Calculated properties

1. BiVC2 (space group P3m1): PBE+D3(BJ) lattice constant a 3.464 Å, cell length c 11.79 Å, density ρ 7.696 g/cc, average nearest-neighbor distance ⟨dNN⟩ 2.103 Å, average layer spacing d_avg 11.79 Å
2. Mo4S5Se3 (space group P3m1), W substituting for Mo (site 1 of 4), 1 in 12: PBE+D3(BJ) lattice constant a 3.196 Å, cell length c 24.65 Å, ⟨dNN⟩ (dopant site, 6-fold coordination) 2.463 Å, relative variation of the volume per atom 0.073 %
3. HfZrO4 (space group P21), substitutional Sc impurity at the Zr site, 1 in every 4 substituted: DFT (PBE) lattice constant a 5.208 Å, b-axis lattice constant 5.210 Å, cell length c 5.339 Å, ⟨dNN⟩ (dopant site, 7-fold coordination) 2.197 Å, relative variation of the volume per atom -0.259 %
4. GaAl2PAs2 (space group P3m1): DFT (PBE) lattice constant a 4.004 Å, cell length c 9.795 Å